Simulation summary

HSE06 run on CaRhBi [Pnma], (010) surface, 4.7 Å film (remark: doubtful: it includes the strain energy of another functional's geometry) finished: surface energy = 0.6 J/m²
r²SCAN run on Pt₆CrHf [#123], neutral Cr vacancy, 32-atom cell, from the pure elements finished: formation energy = 1.7 eV
r2SCAN+SOC run on InAuLu [#157], Ga on the Au site (next to 3 In and 6 Lu), 1 in 9 (remark: doubtful: it includes the strain energy of another functional's geometry) finished: substitution energy = 1.0 eV
PBEsol run on Pd7ZnSb2As2 [I4/mmm], (100) surface, 8.0 Å film finished: density of states within about 0.2 eV of the Fermi level = 0.438 states/eV per atom
r2SCAN+rVV10 run on VMo₂WSe₈ [#156], neutral Se self-interstitial, 36-atom cell finished: density of states within about 0.4 eV of the Fermi level = 0.145 states/eV per atom, spin polarisation near the Fermi level = -24.25 %, net spin moment of the cell = 2.89 μB, largest spin moment on one atom = 1.042 μB
PBEsol run on NiPtFe₅Mn [#38] finished: density of states within about 0.4 eV of the Fermi level = 1.019 states/eV per atom, spin polarisation near the Fermi level = -27.18 %, largest spin moment on one atom = 3.107 μB
r2SCAN+rVV10 run on Cu₃AgLa₂ [#69], Pd on the Ag site, 1 in 6 (remark: doubtful: it includes the strain energy of another functional's geometry) finished: substitution energy = -1.1 eV
r²SCAN run on Pd₂Ti (001) [#139], 17.2 Å film finished: work function = 4.6 eV
rVV10 run on Sn₄TiS₅Se₅ [#156], P on the Se site (site 3 of 5), 1 in 15 finished: computed gap between filled and empty levels = 0.000 eV
r²SCAN run on titanium digermanide (TiGe₂) [#11] finished: bulk modulus = 116 GPa
HSE06 run on Ni₆YGe₆ (101̄1) [#191], 11.5 Å film finished: computed band gap = 0.0 eV
r²SCAN run on HfNb2MoO6 [R3] finished: volume = 12 Å³ per atom
PBE0 run on MgCd5ZnTe7 [R3m], Se substituting for Te (site 5 of 7), 1 in 21 finished: computed widest gap near the Fermi level = 2.267 eV, computed gap between filled and empty levels = 2.267 eV
PBEsol run on KLi2F3 [I4/mmm], neutral F vacancy (4-fold site), 54-atom cell finished: computed widest gap near the Fermi level = 5.506 eV, computed gap between filled and empty levels = 0.990 eV
PBEsol run on InAuHf [#187] finished: elastic constant C13 = 76.56 GPa, elastic constant C33 = 197.2 GPa, elastic constant C44 = 51.38 GPa, Poisson's ratio (Hill average) = 0.315, longitudinal speed of sound in a polycrystal = 3.856 km/s, transverse speed of sound in a polycrystal = 2.003 km/s
r2SCAN+rVV10 run on Ge₁₀SiC [#8], neutral Si self-interstitial, 36-atom cell finished: density of states within about 0.4 eV of the Fermi level = 0.059 states/eV per atom